First-principles data

formula  space group  case  method  surface energy σ [J m-2]
wadsleyite (Mg2SiO4)  Imma  (010) surface, ending in half a plane of Mg over O  DFT (r2SCAN)  2.0